Simulation summary

ωB97M-V/SMD//B3LYP-D4 predicts that the oxidative attack of H2O2 on the Ge–Se bond of the GeH2(OH)–SeGeH3 cluster model of GeSe in water (multistep oxidation in 1 M etchant with 3 extra explicit solvent waters) (remark: this method missed its lab check) has an electronic energy ΔE of the prereaction complex referenced to the free reactants of -36.1 kJ/mol, an electronic energy of the first intermediate relative to the separated reactants (with the bond whole after the oxidant has split) of -127.4 kJ/mol, a relative electronic energy of TS2 (2 H transfers, separated reactants as zero) of -109.6 kJ/mol, an electronic energy of the second intermediate relative to the separated reactants (with the bond whole after the oxidant has split) of -154.6 kJ/mol, an electronic energy of the third transition state relative to the separated reactants (Ge-O forms, Ge-Se breaks and H transfer) of -125.1 kJ/mol and a relative electronic energy of the product complex (separated reactants set to zero) of -229.7 kJ/mol. ωB97M-V/SMD//B3LYP-D4 gives aqueous Al-As scission with HCl as the etching species (AlCl2(H2O)-AsH2 cluster for AlAs) (route starting with metal binding of the new group, in 1 M pre-associated etchant with 3 extra explicit solvent waters) (remark: this method missed its lab check; includes the metal's uptake of water; the metal may hold too few waters) an electronic energy ΔE of the prereaction complex referenced to the free reactants of -53.8 kJ/mol, an E(TS1) − E(separated reactants), H transfer of -20.9 kJ/mol, an electronic energy of the first intermediate relative to the separated reactants (with the bond whole and no new group other than water on the metal) of -141.2 kJ/mol, a TS2 electronic energy referenced to the free reactants (Al-Cl bond-forming step) of -95.0 kJ/mol, an electronic energy change from separated reactants to the second intermediate, in which the metal has gained a ligand other than water and the bond is still intact of -121.0 kJ/mol and a relative electronic energy of the product complex (separated reactants set to zero) of -125.6 kJ/mol. ωB97M-V/SMD//B3LYP-D4 predicts that the aqueous cleavage of the Si-As bond of SiH2(OH)-AsH2 (a cluster model of arsenic-doped silicon) by NH2O⁻ (3 further explicit waters, etchant at 1 mol/L, associative path) (remark: this method missed its lab check) has an electronic energy ΔE of the prereaction complex referenced to the free reactants of -78.5 kJ/mol, an electronic energy of the Si–O bond-forming first transition state with respect to the separated reactants of -47.8 kJ/mol, an electronic energy of formation of the first intermediate (adduct) from the isolated reactants of -74.6 kJ/mol, an electronic energy of the second transition state (Si–As bond breaking) with respect to the isolated reactants of -73.4 kJ/mol, an INT2 electronic energy relative to infinitely separated reactants (bond broken, new substituent on the central atom) of -88.9 kJ/mol and an E_elec(TS3, H transfer) − ΣE_elec(isolated reactants) of -64.2 kJ/mol. ωB97M-V/SMD//B3LYP-D4 gives the aqueous oxidation of the Ge-Si bond of GeH2(OH)-SiH3 (a cluster model of SiGe) by H2SO5 (3 further explicit waters, etchant at 1 mol/L, its parts already together, multistep oxidation) (remark: this method missed its lab check) an electronic energy ΔE of the prereaction complex referenced to the free reactants of -44.3 kJ/mol, an electronic energy of the first saddle point (Si–O bond making with 2 H transfers) relative to the separated-reactant asymptote of 16.5 kJ/mol, an electronic energy of the intact-bond intermediate relative to the reactant asymptote of 12.9 kJ/mol, an electronic energy of the second transition state relative to the separated reactants (Ge-O forms, Ge-Si breaks, O-O breaks and H transfer) of 24.0 kJ/mol and a relative electronic energy of the product complex (separated reactants set to zero) of -510.6 kJ/mol. ωB97M-V/SMD//B3LYP-D4 predicts that the aqueous cleavage of the Si-C bond of Si(OH)-CH2 at a corner of the cage Si4(CH2)6, whose other corners bear H (a cluster model of SiC) by water (3 further explicit waters, in pure water, dissociative path) (remark: this method missed its lab check) has an electronic energy ΔE of the prereaction complex referenced to the free reactants of -29.0 kJ/mol, an electronic energy of the first transition state relative to the separated reactants (Si-C breaks and 3 H transfers) of 166.2 kJ/mol, an electronic energy of the intermediate relative to the separated reactants (with the bond broken and nothing in its place) of 62.5 kJ/mol and a relative electronic energy of the product complex (separated reactants set to zero) of -100.2 kJ/mol.